Calculated properties

Crystal; Case; Functional; Remark; Result
Si(100)-(2×1), with one H on each dimer atom, carrying the product of Si-H* + MoO2Cl2 → Si-MoO2Cl* + HCl (with one of its O inserted into a bond of the surface); reaction MoOCl(μ-O)* + H2 → MoHO(μ-O)* + HCl, lateral cell area: 1.18 nm²; r2SCAN+rVV10; "not checked against measurements; a structure isn't fully relaxed; the precursor's own reaction is doubtful"; "reaction energy to the adsorbed products, relative to the separated reactants 0.94 eV; reaction energy from the separated reactants to the separated products 1.53 eV"
amorphous Al2O3 with 7.2 OH per nm²; "reaction O-H* + MoO2(acac)2 → O-MoO2(acac)* + Hacac (MoO2(acac)2 = bis(acetylacetonato)dioxomolybdenum) at a full inhibitor layer of (dimethylamino)trimethylsilane (bound by SiMe3(NMe2) + H* → SiC3H9* + C2H7N; 2.7 per nm²), less one molecule per cell,, 1.11 nm² cell, gas at 10 Pa"; transition-state theory on r2SCAN+rVV10; "not checked against measurements; crowded by its periodic images; one patch of a glass that a learned potential made; the slab has a lower form; with estimated vibrations"; "log10 of the site-normalised net rate (s⁻¹) at 150 °C, parallel reactions not considered 1.3; log10 of the site-normalised net rate (s⁻¹) at 250 °C, parallel reactions not considered 1.5; log10 of the site-normalised net rate (s⁻¹) at 350 °C, parallel reactions not considered 0.7"
clean tungsten (110) surface; "reaction [C4H9S]* + HfCp2Cl2 → Cl* + [C4H9S]Hf(C5H5)2Cl (HfCp2Cl2 = dichlorobis(cyclopentadienyl)hafnium) at a full inhibitor layer of butanethiol (bound by BuSH → C4H9S* + ½ H2; 6.1 per nm²), lateral cell area 1.48 nm², under 10 Pa of gas"; transition-state theory on optB88-vdW//r2SCAN+rVV10; "not checked against measurements; an inhibitor lifts off the surface, over an unknown barrier; from a constrained structure, not a true saddle; with estimated vibrations"; "Arrhenius activation energy of the reaction from the adsorbed state at 250 °C 5.97 eV; log10 k_fwd (k_fwd in s⁻¹, adsorbed reactant) at 250 °C -45.5; log10 of the reactive uptake coefficient at 250 °C -59.3"
clean iridium (111) surface; "reaction MoCl5 → MoCl4* + Cl* at a full inhibitor layer of aniline (bound by aniline → aniline*; 1.3 per nm²), lateral cell area 1.59 nm², under 10 Pa of gas"; transition-state theory on optB88-vdW//r2SCAN+rVV10; "not checked against measurements; with estimated vibrations"; log10 k_fwd (k_fwd in s⁻¹, adsorbed reactant) at 400 °C 9.8